First-principles data

Si(111):H (one H per top Si atom) after exchange of 7.8 H per nm² for F, one impact of a neutral 25 eV Ar atom, impinging along the normal, aimed 0.1 Å from the highest Si, with the line 0.10 Å from an F atom 1.6 Å over the top and 0.10 Å from an Si atom in the top level, surface at 0 K, at maximum projectile force | PBEsol on r2SCAN geometries (remark: not checked against measurements; one trajectory, not a mean) | potential energy relative to the slab at rest and the projectile at infinity 11.82 eV
TS for the homogeneous vapor-phase exchange of ligands that converts SiF<sub>2</sub>(CH<sub>3</sub>)<sub>2</sub> and Al(CH<sub>3</sub>)<sub>3</sub> into SiF(CH<sub>3</sub>)<sub>3</sub> and Al(CH<sub>3</sub>)<sub>2</sub>F, reaction path with 2S+1 = 1 | ωB97X-D3(BJ) | magnitude of the imaginary vibrational frequency 227 cm⁻¹ | q<sub>Hirshfeld</sub> (first reactant fragment) 0.05 e
the reaction Ni(acac)2* → Ni(acac)* + acac* on Al-terminated NiAl(100), acac: acetylacetonate | rev-vdW-DF2 (remark: this method missed its lab check) | E<sub>a</sub> from the adsorbed reactant 0.35 eV | apparent activation barrier, referenced to the gas-phase reactant -6.34 eV
decomposition of chemisorbed or physisorbed SiH<sub>2</sub>I to surface-bound SiH<sub>2</sub> and I on Si/Ti-terminated Ti<sub>5</sub>Si<sub>3</sub>(0001) | harmonic transition-state theory on optB88-vdW//rev-vdW-DF2 (remark: the same calculation in rev-vdW-DF2 missed its lab check on barriers; the program warned about an electronic state; a lower path, on which other bonds change too, may exist; a much lower path may exist; no saddle was found on the path) | log10 of the forward rate constant in s⁻¹ at 200 °C 1.6 | log10 of the forward rate constant in s⁻¹ at 300 °C 3.8 | log10 of the forward rate constant in s⁻¹ at 400 °C 5.3 | log10 of the reverse rate constant in s⁻¹ at 300 °C, per site at unit coverages -5.2
gas-phase proton-transfer reaction Ru(NH<sub>2</sub>)<sub>2</sub>Cl<sub>2</sub> + NH<sub>3</sub> → Ru(NH<sub>2</sub>)<sub>3</sub>Cl + HCl | collision-limit rate theory on PW6B95-D3(BJ)//ωB97X-D3(BJ) (remark: the same calculation in ωB97M-V missed its lab check on rates; no saddle was found, and the real rate may be far lower; the pair may be trapped as a complex) | log10 of an upper bound on the high-pressure-limit rate coefficient in cm³ molecule⁻¹ s⁻¹ at 100 °C -16.9 | log10 of an upper bound on the high-pressure-limit rate coefficient in cm³ molecule⁻¹ s⁻¹ at 200 °C -15.4 | log10 of an upper bound on the high-pressure-limit rate coefficient in cm³ molecule⁻¹ s⁻¹ at 300 °C -14.3 | log10 of an upper bound on the high-pressure-limit rate coefficient in cm³ molecule⁻¹ s⁻¹ at 400 °C -13.6
aqueous conversion of [Au(C10H13N2O8)(OH)]⁻ (distorted square pyramidal, singlet, ligand bound by 2 amine N and 2 carboxyl O, protonated at carboxyl O) to [Au(C10H13N2O8)(OH)]⁻ (square planar, singlet, ligand bound by 2 amine N and 1 carboxyl O, protonated at carboxyl O), ligand, in any protonation state: ethylenediaminetetraacetate | ωB97M-V/SMD//B3LYP-D4 with no outer waters (remark: not checked against measurements) | standard-state Gibbs free energy change (25 °C) 6.3 kJ/mol
cristobalite-like germanium(IV) selenide in I-42d, platinum interstitial (Pt<sub>i</sub>) | r2SCAN+rVV10 with HSE06 band edges (remark: a lower state may be missing; spin-orbit coupling matters here, and is left out; less sure for a partly filled d or f shell) | (+2/+1) thermodynamic transition level above the valence band edge 0.36 eV | (+2/+1) thermodynamic transition level below the conduction band edge 2.02 eV | (+1/0) thermodynamic transition level above the valence band edge 0.62 eV | (+1/0) thermodynamic transition level below the conduction band edge 1.75 eV | (0/-2) thermodynamic transition level above the valence band edge 1.77 eV | (0/-2) thermodynamic transition level below the conduction band edge 0.60 eV
(111) face of TiN with a full O adlayer, one-third H-capped, occupying the positions of the missing next N layer, Cl atom (in Cl3Ti; bonded to Ti; one of 3 alike) of the adsorbed product of the step O-H* + TiCl4 → O-TiCl3* + HCl, coverage 1.08 × 10¹⁴ cm⁻² | r2SCAN on r2SCAN+rVV10 geometries (remark: an idealized termination; the product may have lower forms) | net Bader charge of the chlorine atom in the ground state -0.52 e | Q<sub>Bader</sub> of Cl (final state, incl. core-hole charge) 0.04 e | Bader electrons gained by the adsorbate upon core-hole creation (overestimates the charge transfer) 0.69